{"formula": "Hf2Nb2C3", "sg": "P-1", "case": "neutral Nb interstitial, 35-atom simulation cell", "xc": "r2SCAN+SOC", "density of states within about 0.4 eV of the Fermi level [states/eV per atom]": 0.334}
{"formula": "L12 PdCu3", "sg": "Pm-3m", "case": "Ta substituting for Pd, 1 in 8", "xc": "HISS", "density of states within about 0.4 eV of the Fermi level [states/eV per atom]": 0.230}
{"formula": "Ta2Sn3SSe9", "sg": "P3m1", "xc": "TASK", "density of states within about 0.4 eV of the Fermi level [states/eV per atom]": 0.267}
{"formula": "Zr6RhBi2", "sg": "P-62m", "case": "Pb incorporated on the Bi sublattice, 1/6 substitution", "xc": "HSE", "density of states within about 0.4 eV of the Fermi level [states/eV per atom]": 0.618}